First-principles data

Compound  Space group  Functional  Result
Sn₂Rh₃Mg  #65  DFT (r2SCAN)  unscreened Drude plasma energy 4.93 eV; lowest bare plasma energy over all polarisations 3.58 eV; energy of the lowest-lying plasmon 16.63 eV; opaque-surface solar absorptance α_sol 45 %; luminous transmittance T_lum for a 10 nm thin film 30 %; spectral width of the hyperbolic regime 0.00 eV
CrRb₂Cl₄  #139  r²SCAN+U+rVV10  unscreened Drude plasma energy 1.57 eV; lowest bare plasma energy over all polarisations 0.17 eV; energy of the lowest-lying plasmon 1.46 eV; interband absorption edge 0.46 eV; photon-energy span of the clear window above the plasmon 4.86 eV; opaque-surface solar absorptance α_sol 87 %